Simulation summary

amorphous InGaZnO4 of low density (4.75 g/cm³), O atom (bonded to 1 In, 1 Ga and 2 Zn at 1.85 to 2.20 Å), defect-free, quenched sample 5; DFT (r2SCAN) (remark: such values missed their lab check; a learned potential made the glass); oxygen-17 quadrupolar coupling C_Q: -2.79 MHz; electric-field-gradient (EFG) asymmetry η: 0.39